Calculated properties

## AlHfZr₄N₆ (C2/m), -0.5% biaxial strain in the (001) plane
HSE06 results
electronic density of states near the Fermi level (within about 0.4 eV): 0.208 states/eV per atom
strain energy per atom: 0.806 meV per atom
direction-averaged in-plane stress σ_ip (positive for tension): -2.066 GPa